Calculated properties

crystal, case, theory, remark, frequency of resonant phonon scattering [THz]
3C-silicon carbide, "substitutional Hf impurity at the C site (Hf_C), charge +2, Hf relaxed off the site, like an interstitial beside a vacancy", r2SCAN + T-matrix, not checked against measurements; the defect's scattering is probably a little low; a weak resonance can come from the cell's size, 3.8